Calculated properties

Task: estimate the rev-vdW-DF2 result for AlCl₃* on Al-terminated θ-CuAl₂(001) with 6.8 I* per nm² already present (1.46 nm² surface supercell) (remark: the surface itself rearranges).
Answer: largest Al-Cl bond length inside the adsorbate 2.13 Å